Simulation summary

compound, space group, functional, result
NaCl-type ScSe, -, r2SCAN meta-GGA, minimum scandium–selenium bond distance d_min 2.73 angstrom
C20H4F10O6, P21/c, r2SCAN+rVV10, minimum carbon–hydrogen bond distance d_min 1.09 angstrom; minimum carbon–oxygen bond distance d_min 1.20 angstrom; C–C nearest-neighbor distance 1.21 angstrom; minimum carbon–fluorine bond distance d_min 1.33 angstrom